[DFT (r2SCAN)] antimony(III) sulfide, 2D sheet, uniaxial strain of +1.6% parallel to the shortest primitive vector: in-plane lateral strain = -0.969 %